## Cr4MoW3N8 (P-3m1)
PET-OMat-S (machine-learned potential) results
shear modulus (Hill average): 191.9 GPa
Young's modulus (Hill average): 468.7 GPa
elastic constant C11: 430.0 GPa
elastic constant C12: 119.5 GPa
elastic constant C13: 213.6 GPa
elastic constant C33: 680.0 GPa

## Pd, (111) film, about 9 Å thick, with Co for the outermost Pd
GGA-PBE results
net moment: 1.1 μB/atom

## HfSeTe (P3m1), sheet, 4 layers
LDA results
remark: doubtful
work function: 5.2 eV

## HfTi3N4 (R-3m)
GGA-PBEsol results
remark: doubtful: the average over energy may be far from the value at the Fermi level itself, and can even change the other way
density of states within about 0.4 eV of the Fermi level: 0.381 states/eV per atom